First-principles data

bulk AlF3 (R-3c), etch reaction AlF3(s) + NMe3(g) → AlF3(NMe3)(g) by RPBE//r²SCAN+rVV10 (remark: only r2SCAN+rVV10 has a lab check's verdict) -> ΔE_rxn per atom removed (overall reaction) 0.31 eV